Q: What does DD-r²SCAN give for N on the Ga site (N_Ga) in wurtzite GaN in P63mc, #186 (lowest formation energy configuration for each q) (remark: not checked against measurements)?
A: The relaxation volume ΔV_rel of the +1 charge state, Fermi energy at the valence band edge is -7.7 Å^3, the relaxation volume in charge state +1 with the Fermi level at the conduction band minimum is -1.7 Å^3, the formation energy shift per percent of tensile biaxial (001) strain, q = +1, at EF = EV is 306 meV/% and the dE^f/dε under [100] uniaxial tension, charge state +1, EF = EV is 103 meV/%.

Q: What does r2SCAN give for the inversion domain boundary of Holt's type on (10-10) in InP in P63mc, #186 (translation state displaced in-plane from the ideal structure, recurring with a period of 29 Å) (remark: not checked against measurements)?
A: The computed BGN is 0.336 eV, the valence band edge shift with respect to the perfect crystal is 0.268 eV and the ΔEc relative to the perfect crystal (positive = higher in energy) is -0.068 eV.

Task: estimate the optB88-vdW//r²SCAN+rVV10 result for the reaction MoF6 → MoF4* + F* + F* on bare W(110) (1.13 nm² cell) (remark: not checked against measurements).
Answer: reaction energy from the separated reactants to the adsorbed products, with the surface annealed -5.12 eV

Q: What does a collision-limit estimate on ωB97M(2)//PBE0-D3(BJ) give for the gas-phase reaction Sc(NEtMe)3 → Sc(NEtMe)2 + NEtMe (remark: not checked against measurements)?
A: The upper-limit estimate of log10(k∞ / s⁻¹) at T = 200 °C is -19.5, the upper-limit estimate of log10(k∞ / s⁻¹) at T = 300 °C is -12.5 and the upper-limit estimate of log10(k∞ / s⁻¹) at T = 400 °C is -7.6.

Task: estimate the r²SCAN+rVV10 result for layered h-GaN (constrained flat) with 6.25 cat.% Ca and charge-compensating nitrogen vacancies (2.08% of N sites) (unstressed, disorder represented by a single Ga45Ca3N47 quasirandom cell) (remark: not checked against measurements).
Answer: cell parameter a 3.357 angstrom and c lattice parameter 4.629 angstrom

Q: What does HSE06 on r²SCAN geometries give for the intrinsic stacking fault on (111) in GaSb in F-43m, #216?
A: The fault energy per unit area is 43.8 mJ/m².

Task: estimate the r²SCAN with spin–orbit coupling + Boltzmann transport with a constant mean free path result for Hf3P2 in Pnma, #62 (structure optimized with r2SCAN, axes chosen so that a > c > b) (remark: the same calculation in r2SCAN missed its lab check).
Answer: weak-field ordinary Hall coefficient at 295 K with the magnetic field along the a axis -8.59 ×10⁻¹⁰ m³/C, ordinary Hall coefficient for B ∥ b and ωcτ ≪ 1 at 295 K (RH < 0 for electrons) -26.5 ×10⁻¹⁰ m³/C, low-field ordinary Hall coeff. (295 K, B ∥ c, n-type negative) -6.37 ×10⁻¹⁰ m³/C and ordinary ⟨RH⟩ (295 K, B → 0, orientation average) -13.8 ×10⁻¹⁰ m³/C

Q: What does harmonic transition-state theory on rev-vdW-DF2 give for dissociation of adsorbed SiCl3 into SiCl2* and Cl* on Si-terminated t-WSi2(112) (tetragonal) (remark: this method missed its lab check on barriers)?
A: The log10(k1/s⁻¹), forward step, T = 200 °C is 10.0, the log10(k1/s⁻¹), forward step, T = 300 °C is 10.5, the log10(k1/s⁻¹), forward step, T = 400 °C is 10.7 and the log10 of the reverse rate constant in s⁻¹ at 300 °C, per site at unit coverages is 6.9.

Task: estimate the rev-vdW-DF2//r²SCAN+rVV10 result for the reaction CH3* + H* → CH2* + H2(g) (elimination from an adsorbed fragment; the group's H leaves with the other site's H) at two neighbouring top atoms (C-CH3 and C-H) on otherwise H-terminated 4H-SiC(000-1) (A_cell = 0.98 nm²) (remark: not checked against measurements).
Answer: ΔE_rxn (to separated products) 3.98 eV, reaction energy (to the adsorbed products, before desorption) 3.90 eV and energy change on desorption of the product molecule (adsorbed → gas) 0.08 eV

Task: estimate the LAK + Boltzmann transport with a constant mean free path result for Pd3In in Pm-3m (r2SCAN structure) (remark: the same calculation in r2SCAN missed its lab check; the mean Hall coefficient's sign depends on the scattering that is assumed).
Answer: weak-field ordinary Hall coefficient at 295 K 0.427 ×10⁻¹⁰ m³/C

Q: What does r2SCAN give for an O vacancy near the interface of amorphous HfO2 on amorphous In3GaZn2O8 (1.4 Å into the amorphous HfO2 from interface 2, total charge +1, reaction: H in the O vacancy → the vacancy + H on a nearby anion) (remark: one path at one site in one model; not checked against measurements)?
A: The barrier for the forward reaction is 1.22 eV, the reverse reaction barrier is 0.94 eV and the reaction energy is 0.28 eV.

Task: estimate the harmonic transition-state theory on r²SCAN+rVV10//rev-vdW-DF2 result for CH3CH* dissociation into CH3* and CH* on the Al/Ni-terminated NiAl(110) surface (remark: the same calculation in rev-vdW-DF2 missed its lab check on barriers).
Answer: log10(k1/s⁻¹), forward step, T = 200 °C 1.7, log10(k1/s⁻¹), forward step, T = 300 °C 3.7, log10(k1/s⁻¹), forward step, T = 400 °C 5.1 and log10 of the reverse rate constant in s⁻¹ at 300 °C, per site at unit coverages 2.5